Computed values

## cubic Pd$_{6}$Cu$_{2}$B (space group No. 225)
MACE-MPA-0 (machine-learned potential) results
average volume per atom: 14.1 Å³/atom

## trigonal Hf$_{3}$Mo$_{2}$Se$_{9}$Te (space group No. 156), at 2 GPa
r²SCAN results
calculated E$_{g}$: 0.00 eV

## Au3BiTe4 (space group I4/mmm)
PET-MAD-S 1.6 (machine-learned potential) results
formation energy per atom: 0.03 eV/atom

## rhombohedral Ba$_{2}$LiO$_{2}$F (space group No. 166)
PBEsol results
calculated E$_{g}$: 2.78 eV

## tetragonal HfCuGeSi (space group No. 129)
WC results
calculated E$_{g}$: 0.00 eV

## tetragonal YTiPt$_{6}$ (space group No. 123), +2.25% shear strain between [110] and [001]
LDA results
density of states within about 0.2 eV of the Fermi energy: 0.491 states/eV per atom

## Mg2Mn2S3Se (space group Cm), +2% uniaxial strain along [001]
r²SCAN results
average volume per atom: 23.1 Å³/atom

## cubic Sr$_{2}$ZrTiO$_{6}$ (space group No. 225)
r²SCAN results
remark: doubtful
m$_{h}$* (harmonic average over directions): 1.237 m_e

## C4H7BrINTe2 (space group Cc), at 9 GPa
r2SCAN+D4 results
CBM effective mass: 1.20 m_e

## Sr2ZnPSb (space group Cmc21), at 4 GPa
HSE06 results
calculated minimum direct band gap: 0.865 eV
median energy of optical transitions: 3.875 eV

## tetragonal Mn$_{3}$NbFe$_{2}$ (space group No. 123)
r²SCAN results
elastic stiffness constant C$_{44}$: 21.65 GPa
max. atomic spin moment m$_{s}$: 3.484 μB

## monoclinic C$_{4}$H$_{4}$As$_{8}$ (space group No. 14), at 4 GPa
HSE06+D3(BJ) results
calculated E$_{g}$: 0.00 eV

## tetragonal CsKCu$_{2}$C$_{4}$ (space group No. 123), +0.5% biaxial strain in the (001) plane
PET-OMat-S (machine-learned potential) results
energy difference ΔE with respect to the unstrained lattice: 0.164 meV/atom
average in-plane stress (tensile positive): 0.199 GPa

## monoclinic indium germanate (In$_{2}$Ge$_{2}$O$_{7}$) (space group No. 12), at 9 GPa
MACE-MPA-0+D3(BJ) (machine-learned potential) results
polycrystalline shear modulus in the Voigt-Reuss-Hill approximation: 49.72 GPa
Young's modulus (Voigt–Reuss–Hill average): 135.3 GPa
isotropic Poisson ratio (VRH): 0.360
longitudinal wave speed c$_{L}$ in a polycrystal: 6.207 km s⁻¹
isotropic aggregate V$_{S}$: 2.900 km s⁻¹
elastic-constant Debye temperature T$_{D}$: 419.6 K

## monoclinic WCuRu$_{3}$ (space group No. 8)
PET-OMat-S (machine-learned potential) results
polycrystalline shear modulus in the Voigt-Reuss-Hill approximation: 108.4 GPa
Young's modulus (Voigt–Reuss–Hill average): 285.1 GPa
isotropic Poisson ratio (VRH): 0.315
longitudinal wave speed c$_{L}$ in a polycrystal: 5.529 km s⁻¹
isotropic aggregate V$_{S}$: 2.875 km s⁻¹
elastic-constant Debye temperature T$_{D}$: 398.0 K

## SrLiTeF (space group P4/nmm)
PET-MAD-S 1.6+D3(BJ) (machine-learned potential) results
lowest Γ-point phonon frequency excluding acoustic modes (imaginary reported as negative): 77.05 cm-1

## orthorhombic GdRu$_{2}$GeC (space group No. 63)
r²SCAN results
density of states within about 0.2 eV of the Fermi energy: 0.498 states/eV per atom
spin polarisation near the Fermi level: -0.18 %
max. atomic spin moment m$_{s}$: 6.990 μB

## Pt2Mg3 (space group P-3m1)
PET-OMat-S (machine-learned potential) results
lowest Γ-point phonon frequency excluding acoustic modes (imaginary reported as negative): 84.70 cm-1

## triclinic TaNb$_{3}$P$_{8}$ (space group No. 1), +3.6% biaxial strain in the (001) plane, other dimensions held
HSE06 results
calculated E$_{g}$: 0.00 eV

## 1T-VTe2 (space group P-3m1), +1% uniaxial strain along [0001], other dimensions held
LDA results
total magnetic moment per atom: 0.17 μ_B/atom

## tetragonal Hf$_{2}$GeAs$_{3}$ (space group No. 115)
LDA results
density of states within about 0.2 eV of the Fermi energy: 0.310 states/eV per atom

## tetragonal CaPbMo$_{2}$O$_{8}$ (space group No. 82)
r²SCAN results
CBM effective mass: 2.12 m_e

## Zr4HfVN6 (space group C2/m)
PBEsol results
elastic-constant Debye temperature T$_{D}$: 492.5 K

## trigonal InGaSb$_{2}$ (space group No. 156)
PET-OMat-S (machine-learned potential) results
average volume per atom: 33.4 Å³/atom